First-principles data

Q: What does DFT-PBE give for YAlO3 [Pnma] (remark: doubtful: it includes the strain energy of another functional's geometry)?
A: The energy relative to the R32 structure is -221.6 meV/atom.

Q: What does SevenNet-0+D3(BJ) (machine-learned potential) give for hexagonal SnO₂ (tin dioxide) [P6₂22, no. 180]?
A: The energy relative to the R32 structure is 6.14 meV/atom.